Simulation summary

A15 Nb3In, vanadium incorporated on the Nb sublattice, substituted fraction x = 1/24; r²SCAN; lattice parameter along the a axis 5.293 angstrom; average distance from the dopant site to its 14 nearest neighbors 3.056 angstrom; ΔV/V (per-atom volumes) -0.737 %
CaCu8Zn4 (C2/m); r²SCAN; lattice parameter along the a axis 9.829 angstrom; lattice parameter b 8.528 angstrom; unit-cell parameter c 4.875 angstrom